{"compound": "H3ISr2", "space_group": "P-3m1", "system": "under uniaxial strain of +1% in the [1-100] direction", "method": "PET-OMat-S (machine-learned potential)", "energy relative to the unstrained cell [meV/atom]": 0.107, "uniaxial stress, positive in tension [GPa]": 0.201}
{"compound": "Ga3AlAs4", "space_group": "Pm", "system": "+3% shear strain between [001] and [100]", "method": "GFN1-xTB (tight binding)", "energy relative to the unstrained cell [meV/atom]": 1.476, "shear stress [GPa]": 0.688}
{"compound": "MgZnO2", "space_group": "R3m", "system": "+1% biaxial strain in the (0001) plane", "method": "MACE-MPA-0 (machine-learned potential)", "energy relative to the unstrained cell [meV/atom]": 1.835, "mean in-plane stress, positive in tension [GPa]": 2.360}
{"compound": "GeO4Si", "space_group": "C222_1", "system": "(010)-plane biaxial strain: +0.5%", "method": "PBEsol", "energy relative to the unstrained cell [meV/atom]": 0.127, "mean in-plane stress, positive in tension [GPa]": 0.217}
{"compound": "S4Se4W3Zr", "space_group": "P-6m2", "system": "(0001)-plane biaxial strain: -2.4%", "method": "GFN1-xTB (tight binding)", "remark": "doubtful: it relaxed to a cell whose proportions differ from the given one's by over 8%", "energy relative to the unstrained cell [meV/atom]": 14.46, "mean in-plane stress, positive in tension [GPa]": -4.816}
{"compound": "cubic zinc telluride", "system": "under uniaxial strain of +1.6% in the [001] direction", "method": "PET-OMAD-S (machine-learned potential)", "energy relative to the unstrained cell [meV/atom]": 1.010, "uniaxial stress, positive in tension [GPa]": 0.708}
{"compound": "Ti4Fe2O", "space_group": "C2/m", "system": "+0.5% biaxial strain in the (001) plane", "method": "PET-OMAD-S (machine-learned potential)", "energy relative to the unstrained cell [meV/atom]": 0.457, "mean in-plane stress, positive in tension [GPa]": 1.289}
{"compound": "KBBF (BBe2F2KO3)", "system": "(0001)-plane biaxial strain: -2.25%", "method": "PBE", "energy relative to the unstrained cell [meV/atom]": 10.71, "mean in-plane stress, positive in tension [GPa]": -6.024}